At the HSE06 level, the (001) surface of SrRuO3 in P21/m (ending in O over Sr, from the bulk band edges) shows a CBM depth below vacuum of 3.52 eV. At the r²SCAN+rVV10 with HSE06 band edges level, As on the Te site in SbSiTe3 in #148 shows a (0/−1) charge transition level above the VBM of 0.01 eV and a (0/−1) charge transition level below the CBM of 0.91 eV. According to r²SCAN with HSE06 band edges, Ge vacancy in PtGeSe in Pca21 has a (+2/+1) charge transition level above the VBM of 0.69 eV, a (+2/+1) charge transition level below the CBM of 0.16 eV, a (+1/0) charge transition level above the VBM of 0.85 eV and a (+1/0) charge transition level below the CBM of 0.00 eV. According to r²SCAN+rVV10 with HSE06 band edges, the S self-interstitial in YPSe3S in #2 (in the growth environment that most promotes this defect) (remark: further charges may be stable) has a formation energy (EF = Eg/2) of 0.86 eV. According to r²SCAN with HSE06 band edges, CsRb2CdH5 in #140 has a p-type limit of EF − EV of 1.85 eV and an n-type doping limit (E_CBM − EF) of 0.45 eV. According to r²SCAN+rVV10 with HSE06 band edges, F on the Se site in SiSe2 in #122 has a (+1/0) charge transition level above the VBM of 1.38 eV, a (+1/0) charge transition level below the CBM of 1.89 eV, a (0/−1) charge transition level above the VBM of 1.94 eV and a (0/−1) charge transition level below the CBM of 1.33 eV. At the HSE06 level, the (010) surface of V4OF11 in P1 (ending in 2 F over V2F2, from the bulk band edges) shows a VBM depth below vacuum of 8.42 eV. At the r²SCAN with HSE06 band edges level, Ni on C's site in 4H-SiC in P63mc (site 2a at 0 0 0.19) shows an unpaired-spin count for q = +2 of 0.00 and an unpaired-spin count for q = +1 of 1. According to HSE06, the H-Mg pair (H_i–Mg_Hf) in HfO2 in #29 (remark: the host may rearrange around Mg_Hf–H_i(+1)) has a M_tot (q = +1) of 0 μ_B. At the HSE06 level, antisite Ba on the Zr sublattice in Ba4Zr3O10 in #139 (crystallographic site 4e, x/a = 0, y/b = 0, z/c = 0.14) shows a (0/−2) charge transition level above the VBM of 1.88 eV and a (0/−2) charge transition level below the CBM of 2.81 eV. At the r2SCAN level, the Ba2Si3O8(100) surface in #4 (top layer O, then Ba) shows an energy of filled surface states above the top of the valence band of 0.70 eV, an energy of the lowest unoccupied surface state below the CBM of 0.14 eV and an isotropic surface stress f (tensile positive) of 0.2 N/m. According to r²SCAN+rVV10 with HSE06 band edges, antisite P on the Hg sublattice in Na4HgP2 in #166 has an unpaired-spin count for q = +1 of 0.00, an unpaired-spin count for q = 0 of 1 and an unpaired-spin count for q = -1 of 0.00. At the r2SCAN level, a neutral Ta vacancy in rutile TaO2 in P42/mnm (Ta-rich) (remark: Another defect let the crystal relax to a form that is 11 meV per atom lower, so the crystal is unstable at 0 K, and these numbers are for the undistorted form) shows an E_form of -0.05 eV. At the r2SCAN level, the LaMgCu2(10-10) surface in #194 (top layer a half layer of Mg, then LaCu2) shows a workfunction of 3.26 eV. According to r2SCAN, the Y5Pt2Sb(110) surface in #140 (top layer a half layer of Y2Sb2, then 2 Y) has a Δz of surface Y (positive away from the slab center) of 0.03 Å and a Δz of surface Sb (positive away from the slab center) of -0.05 Å. At the r2SCAN level, the Pr5Tl3(101) surface in #140 (top layer Pr, then Tl) shows an isotropic surface stress f (tensile positive) of 0.1 N/m. At the r²SCAN+rVV10 level, the K2ReOCl5(100) surface in #62 (top layer a half layer of O2Cl2, then Re, 2 Cl, 2 K, Cl, 2 Cl, Cl, 2 K, 2 Cl, Re and O2Cl2) shows a computed E_gap at the surface of 0.92 eV. At the r²SCAN+U level, the (10-1) surface of Ba2MnV2O8(OH) in P21/m (ending in 2 O (out of BaO2) over Ba (out of BaO2) and 2 V, from the bulk band edges) shows a CBM depth below vacuum of 4.22 eV. At the r²SCAN+U+rVV10 level, the CrBr2(001) surface in #12 (top layer Br, then Cr) shows a site-projected magnetic moment of the outermost Cr atoms of 3.57 μ_B. At the DD-RSH-CAM level, the H interstitial in orthorhombic perovskite YScO3 (remark: further charges may be stable) shows a (+1/−1) charge transition level above the VBM of 4.91 eV and a (+1/−1) charge transition level below the CBM of 2.82 eV. According to HSE06, the Co(VO)2(PO4)2(001) surface in #14 (top layer O, then a half layer of P and 2 O, from the bulk band edges) has a VBM depth below vacuum of 8.15 eV. According to r2SCAN, the MgAl2Si2(0001) surface in #164 (top layer a half layer of Mg, then Si) has a surface formation energy of 0.69 J m⁻². At the r²SCAN with HSE06 band edges level, antisite O on the S sublattice in Dy2OS2 in #14 (crystallographic site 4e, x/a = 0.18, y/b = 0.63, z/c = 0.58) shows a zero-phonon energy for electron capture at a centre of charge +1 of 3.27 eV, a relaxation energy for electron capture in charge state +1 of 0.68 eV, an avg. phonon energy (e⁻ capture at q = +1) of 29 meV, a S (Huang–Rhys, lower bound) for e⁻ capture at q = +1 of 23.6, a configuration-coordinate crossing-point barrier for electron capture by the +1 charge state of 2.46 eV and a luminescence peak if a centre of charge +1 captures an electron radiatively of 2.59 eV. According to HSE06, C on the Sb site in Sr2ZnSbP in #11 has a (0/−1) charge transition level above the VBM of 0.01 eV and a (0/−1) charge transition level below the CBM of 0.98 eV.